Computed values

HSE06 run on Cu4Cd2HfSnS8 (Amm2) finished: calculated smallest direct gap = 1.709 eV